formula	space group	method	result
C7H9BrCuN	C2/c, No. 15	r2SCAN+rVV10	E_above_hull 156 meV atom⁻¹; crystal binding energy relative to isolated atoms 4.61 eV atom⁻¹; crystal density 2.18 g/cm3
CuAu2PS4	P1	r²SCAN	E_above_hull 57 meV atom⁻¹; crystal binding energy relative to isolated atoms 3.43 eV atom⁻¹; crystal density 6.26 g/cm3; E_form (SOC) -0.173 eV atom⁻¹